Calculated properties

Li2AuPS4 in P1
functional: r²SCAN
volumetric mass density: 3.78 g cm⁻³
cohesive energy (E_coh): 3.44 eV/atom

SrMg2Sb2 in P-3m1
functional: r²SCAN
volumetric mass density: 4.15 g cm⁻³
energy above the lowest-energy combination of other phases: -119 meV atom⁻¹
cohesive energy (E_coh): 3.00 eV/atom
experimental value: density = 4.2 g/cm³ (Al2CaSi2 type, X-ray density)

YCd3 in Pm-3m
functional: GGA-PBE
volumetric mass density: 7.27 g cm⁻³
energy above the lowest-energy combination of other phases: 38 meV atom⁻¹
cohesive energy (E_coh): 1.87 eV/atom
DOS at the Fermi level: 0.96 per eV per atom

Al2B2O7Rb2 in P-31c
functional: r²SCAN
volumetric mass density: 3.12 g cm⁻³
energy above the lowest-energy combination of other phases: 7 meV atom⁻¹
cohesive energy (E_coh): 5.95 eV/atom